DFT results

* cesium potassium silver phosphide (CsK$_2$Ag$_3$P$_2$) (R$\bar{3}$m): hybrid DFT (HSE06) computed bandgap 1.61 eV
* Cu1 P3 Si2 (Cc): hybrid DFT (HSE06) computed bandgap 0.98 eV
* HgAl2GeSb4 (I-4): hybrid DFT (HSE06) computed bandgap 0.32 eV
* wurtzite AlSb: hybrid DFT (HSE06) computed bandgap 1.60 eV [experiment: AlSb (F-43m): band gap 1.58 eV (indirect)]